Crystal	Theory	Total magnetic moment per atom [μ_B/atom]
t-LaVO4	r²SCAN+U	0.00